Computed values

Pd2Sb (space group Fm-3m, cubic) by r2SCAN meta-GGA -> ΔEf -0.4 eV per atom